DFT results

diplatinum silicide(10-10) slab (P-62m), t_film = 11.2 Å; DFT-LDA (remark: doubtful: it includes the strain energy of another functional's geometry); surface energy 2.08 J/m2
In2AlP3(10-10) slab (P-3m1), t_film = 6.6 Å; r2SCAN meta-GGA (remark: doubtful: it includes the strain energy of another functional's geometry); surface energy 0.47 J/m2
bcc iron(110) slab, t_film = 9.9 Å; GGA-PBEsol; surface energy 2.89 J/m2 [observed: Fe (bcc, Im-3m): mean surface energy 2.1 J/m²]
NbPt2Al3 (Pmc21), (110) surface, 3.7 Å film; r2SCAN meta-GGA (remark: doubtful: it includes the strain energy of another functional's geometry); surface energy 1.75 J/m2
WPb2 (P6222), (0001) surface, 7.6 Å film; PET-MAD-S 1.6 (machine-learned potential); surface energy 0.56 J/m2
lithium indium diselenide(010) slab (Pna2_1), t_film = 4.3 Å; PBEsol+D3 (remark: doubtful: it includes the strain energy of another functional's geometry); surface energy 0.51 J/m2
Si2GeN4(010) slab (P2_1/m), t_film = 7.4 Å; DFT-LDA; surface energy 2.86 J/m2
Al2GeSiO7(010) slab (Cm), t_film = 3.9 Å; GGA-PBEsol; surface energy 2.19 J/m2
ordered AlAs0.5Sb0.5(11-20) slab (R3m), t_film = 8.4 Å; r2SCAN meta-GGA; surface energy 0.66 J/m2
InBP2(11-20) slab (R3m), t_film = 3.7 Å; PW91 (remark: doubtful: it includes the strain energy of another functional's geometry); surface energy 0.10 J/m2
CuTiO2(11-20) slab (R-3m), t_film = 8.7 Å; GGA-PBE; surface energy 0.99 J/m2
Co3Ge2(11-20) slab (P-6m2), t_film = 3.9 Å; SevenNet-0 (machine-learned potential); surface energy 1.13 J/m2